Within PBE0-D3(BJ)/SMD//B3LYP-D4, the aqueous cleavage of the Si-O bond of Si(OH)F2-OSiH3 (a cluster model of SiO2) by H3PO4 (1 further explicit water, etchant at 1 mol/L, associative path) (remark: this method missed its lab check) is found to have a Gibbs energy change ΔG for forming the prereaction complex from the separated reactants at 25 °C of 14.8 kJ/mol, a ΔG of the first intermediate (adduct) vs. separated reactants at 25 °C of 24.7 kJ/mol, a Gibbs energy ΔG of the 2nd intermediate (addition complex) relative to the infinitely separated reactants at 25 °C of 53.7 kJ/mol, a Gibbs free energy change from the isolated reactants to transition state 3 (silicon–oxygen bond scission) at 25 °C of 55.0 kJ/mol and a G(product complex) − G(separated reactants) at 25 °C of 27.7 kJ/mol.
the second intermediate in the aqueous oxidation of the In-As bond of In(OH)2(H2O)-AsH2 (a cluster model of InAs) by H2O2 with H3O⁺ (3 further explicit waters, etchant at 1 mol/L, its parts already together, multistep oxidation; at this point: with the bond whole and a new group other than water on the metal after the oxidant has split) was studied in ωB97M-V/SMD//B3LYP-D4, where its bond order (Wiberg) of the In–As linkage to the departing fragment equals 0.49, its IAO net charge q(In) of the central atom equals 1.47 e and its partial charge on the leaving arsenic from intrinsic atomic orbital analysis equals 0.76 e.
An ordered monolayer of the aminosilane C10H17NSi (O-H* + R-SiMe2(NMe2) → O-SiMe2R* + HNMe2, R = phenyl) on hydroxylated rutile SnO2(110), with 4.7 terminal OH and 4.7 bridging OH per nm² (packing density 2.33 molecules/nm², 1 per supercell) was studied in r²SCAN+rVV10 on rev-vdW-DF2 geometries (remark: not checked against measurements; sensitive to the slab's thickness), where its monolayer formation energy per molecule from the uncoated substrate and the vapor (negative values favorable) equals -0.97 eV.
Within HSE06-D3(BJ)//r²SCAN+rVV10, the etch step (*Ge)2(*SiF)SiF + F(g) → Si-F-Si, with the radical bridging the two atoms whose bond has parted (F• breaking the Si-Si dimer bond; Ge in place of two of the site's Si neighbours) on (2×1) Si(100) with F on every dimer atom, one each (surface area of 1.18 nm² per cell) (remark: not checked against measurements; the product isn't quite the equation's) is found to have a best-site reaction energy, ΔEr, with the separated reactants as the zero of energy of -3.84 eV.
Within HSE06 on r²SCAN geometries, P-site Ga at the 90° In-core Shockley partial in indium(III) phosphide [F-43m] (Burgers vector 1/6⟨112⟩, line along ⟨110⟩, glide plane (111), core structure: glide set, with the double-period reconstruction, one defect per 16.7 Å of line) (remark: the same calculation in r2SCAN missed its lab check in Si) is found to have a dislocation binding energy of the defect with charge 0, positive if attractive of 1.89 eV.
Within transition-state theory with Eckart tunneling on CCSD(T)//ωB97X-D3(BJ), the homogeneous gas reaction WOF4 + H2S → W(OH)(SH)F4 (addition route) (remark: not checked against measurements; may be far slower at low pressure; its basis overbinds saddles with such heavy atoms, so the barrier is probably too low) is found to have a log10 k at 100 °C (high-pressure limit, k in cm³ molecule⁻¹ s⁻¹) of -29.7, a log10 k at 200 °C (high-pressure limit, k in cm³ molecule⁻¹ s⁻¹) of -26.3, a log10 k at 300 °C (high-pressure limit, k in cm³ molecule⁻¹ s⁻¹) of -24.0 and a log10 k at 400 °C (high-pressure limit, k in cm³ molecule⁻¹ s⁻¹) of -22.3.
Within HSE06, the lithium–sulfur complex (Li_Ga–S_N) in hexagonal gallium(III) nitride (charge +1, spin 1, about Cs symmetry, nucleus: N with 4 Ga at 1.94 to 1.96 Å, 3.0 Å from the atom with the most spin, mean of 2 alike) is found to have a ¹⁴N principal hyperfine coupling constant (smallest in magnitude) of 0.37 MHz, a principal component of A(¹⁴N) with the second-largest magnitude of 0.39 MHz, a principal ¹⁴N hyperfine coupling constant of largest magnitude of 4.07 MHz and a core polarisation term of the ¹⁴N isotropic HFCC of -1.18 MHz.
Within LDA, an SnS-type monolayer of SnSiSSe (Si and Se above, Sn and S below) (uniform polarization reversal at fixed lattice) (remark: not checked against measurements) is found to have an energy barrier for polarization reversal of 46.44 meV per 4-atom cell.
An O atom (bonded to 2 In and 2 Zn; 2.60 Å from the defect) at an O vacancy (charge +2; the missing O was bonded to 3 In and 1 Zn; nearest metals Zn at 1.8 Å, In at 2.5 Å, In at 2.7 Å, In at 2.7 Å and Zn at 3.0 Å) in amorphous InZnO_x (In/Zn = 1/1) was studied in HSE06 on r²SCAN geometries (remark: such values missed their lab check; a learned potential made the glass; includes a lasting rearrangement of the glass), where its ¹⁷O quadrupole coupling C_Q (eQV_zz/h) equals -1.57 MHz.
Within PBE0-D3(BJ)//ωB97X-D3(BJ), the exchange reaction RuF5(g) + SiH(CH3)3(g) → RuHF4(g) + SiF(CH3)3(g) (remark: not checked against measurements) is found to have a heat of reaction ΔH at 298 K of -234.4 kJ/mol.
Within r²SCAN+rVV10, a w-Al0.67Sc0.33N(0001) capacitor (Pt(111) electrodes, shorted, V = 0) (8 cation planes thick, ordered alloy with zigzag chains of the rarer cation, fcc Pt strained to fit the film, single domain, with In in place of all the outermost cations at its top interface, polarized away from the top interface, planes counted from the interface that the polarization points away from) (remark: not checked against measurements; an interface reacted) is found to have an out-of-plane polar offset Δz(cation–anion) at cation plane 7 of 0.49 Å and an out-of-plane polar offset Δz(cation–anion) at cation plane 8 of 0.54 Å.
SiHCl3 on Si-precovered (13.4 nm⁻²) Ni-terminated δ-Ni2Si(100), b<a<c (in-plane cell area 1.05 nm²) was studied in RPBE//rev-vdW-DF2 (remark: the same calculation in rev-vdW-DF2 missed its lab check on clean surfaces), where its adsorption energy E_ads (negative = bound) equals 0.29 eV.
an intermediate of the gas-phase addition Nb((CH3)3CN)(N(CH3)2)3 + BH3 → NbH(BH2NC(CH3)3)(N(CH3)2)3 (S = 0, new bonds formed and old bonds not yet broken) was studied in ωB97M-V//ωB97X-D3(BJ) (remark: not checked against measurements), where its H − H(separated reactants) at 298 K equals -159.9 kJ/mol.
Within r²SCAN+rVV10, a C atom (in CH3; bonded to 3 H, and to Si and Co of the surface) of reacted InMe3 (split into CH3In (on Co and Si), CH3 (on Co and Si) and CH3 (on Si)) on Si-terminated bare CoSi2(111) surface (outermost trilayer Si-Co-Si) (θ = 0.91 nm⁻²) (remark: other products may be lower) is found to have a C-H bond length (min) of 1.09 Å, a length of the longest carbon–hydrogen bond of 1.15 Å, a length of the C-Si bond to the substrate of 1.89 Å, a length of the C-Co bond to the substrate of 2.30 Å and a height relative to the topmost heavy atom of the surface before adsorption of 1.5 Å.
Within PBEsol on HSE06 geometries, Al on Zn's site with added H (charge +2; 3.6 Å into the amorphous InGaZn4O7 from the interface; nearest its centre are Al at 1.4 Å, H at 1.4 Å and O at 1.7 Å) in a stack of amorphous InGaZn4O7 with an amorphous HfO2 overlayer (remark: atoms' shifts narrowly missed their lab check; one small model of the interface) is found to have a change in initial-state O 1s binding energy caused by the defect at one atom 1.7 Å from its centre of 0.88 eV, a change in initial-state O 1s binding energy caused by the defect at one atom 1.9 Å from its centre of 0.29 eV, a defect-induced O 1s core-level binding energy shift (initial-state approximation, single atom at 2.0 Å from the defect centre, lower-valued of 2 groups there) of 0.14 eV, a defect-induced chemical shift of the oxygen 1s binding energy (initial state, one atom, higher-valued of 2 environments at 2.0 Å from the defect centre) of 1.53 eV, a change in initial-state In 3d binding energy caused by the defect at one atom 2.5 Å from its centre of 0.65 eV and a change in initial-state O 1s binding energy caused by the defect at one atom 2.6 Å from its centre of 0.36 eV.
Within r²SCAN + Landauer transport, O at the Σ3 (112)[1-10] symmetric tilt grain boundary in fcc Al (interstitial, 1.28 solute atoms per nm²) (remark: this method missed its lab check on pure metals' clean boundaries; may not be converged) is found to have an increase in resistance-area product over the clean boundary of 0.081 fΩ m², an area-specific resistance of 0.420 fΩ m², a mean electron reflection probability of 37.3 % and a ballistic Landauer conductance per unit area of 0.8887 ×10¹⁵ S/m².
The 84 O atoms in amorphous In-Ga-Zn oxide (In:Ga:Zn = 1:3:6) (defect-free, quenched sample 5) was studied in LAK on r²SCAN geometries (remark: such values missed their lab check; a learned potential made the glass), where its average magnitude of the ¹⁷O quadrupole coupling constant C_Q over all O atoms equals 3.18 MHz, its average magnitude of C_Q(¹⁷O) for the 32 O atoms bonded to 3 metals equals 4.32 MHz and its average magnitude of C_Q(¹⁷O) for the 51 O atoms bonded to 4 metals equals 2.50 MHz.
Within PBEsol on r²SCAN geometries, molybdenum diffusion by exchange with a vacancy in rhodium aluminide [Pm-3m] (Rh-site substitutional–vacancy pair, vacancy also on the Rh site) (remark: the same calculation in r2SCAN missed its lab check) is found to have an activation energy of diffusion at a fixed vacancy concentration of 3.51 eV.
the loss of one Cl atom from adsorbed MoCl5 to the Mo(321) surface, leaving MoCl4* and Cl*, at a silicon precoverage of 5.4 atoms per nm² (in-plane cell area 1.11 nm²) was studied in optB88-vdW//rev-vdW-DF2 (remark: the same calculation in rev-vdW-DF2 missed its lab check on clean surfaces' barriers; an adsorbed state may be short-lived; it may split as it lands), where its activation barrier relative to the adsorbed reactant equals 0.04 eV.
A Zn atom (bonded to 4 O and 1 H; to 4 O without the defect; 1.72 Å from the defect) at interstitial H (charge -1; as H on metal; nearest metals Zn at 1.6 Å, Zn at 1.7 Å, In at 3.1 Å, In at 3.4 Å and Zn at 3.4 Å) in a-In–Ga–Zn–O with cation ratio In:Ga:Zn = 5:1:6 was studied in r2SCAN (remark: such values missed their lab check; a learned potential made the glass; usually not the lowest form at this charge; includes a lasting rearrangement of the glass), where its nuclear quadrupole coupling constant C_Q of ⁶⁷Zn equals -13.3 MHz and its electric field gradient asymmetry parameter equals 0.64.
Intact adsorbed InBr3 on hydroxylated α-cristobalite SiO2(101) (single silanols, 4.9 OH/nm²) (θ = 0.61 nm⁻²) was studied in r²SCAN on r²SCAN+rVV10 geometries, where its adsorbate-induced vacuum level shift relative to the adsorbate-free surface equals 0.34 eV.
Within HSE06, Ca on Al's site next to interstitial H in wurtzite AlN [P63mc] (net spin 0 μB at charge 0 and 1 μB at charge -1, in a metastable form at charge -1) (remark: one charge is never the lowest (negative U)) is found to have an acceptor level (0/-) above Ev of 5.54 eV and an acceptor level (0/-) below Ec of 0.05 eV.
The aluminum–lithium complex (Al_Ga–Li_Ga) in β-gallia (charge -2, on the Ga site with 6 O at 1.94 to 2.07 Å, atom: Al with 6 O at 1.80 to 2.09 Å, part of the defect) was studied in r²SCAN ΔSCF (remark: such values missed their lab check, which had only other elements), where its Al 2p XPS chemical shift vs. Al on the Ga site (q = 0) equals -1.04 eV, its initial-state term of ΔEB(Al 2p) (reference: Al on the Ga site, defect charge 0) equals -1.05 eV and its final-state contribution to the Al 2p core-level shift relative to Al on the Ga site in charge state 0 equals 0.01 eV.
Within ωB97X-D3(BJ), gaseous Mo(Si(OSiH3)3)(MeCp)(CH3)(CO)(NO) is found to have a total dipole moment of 3.55 D.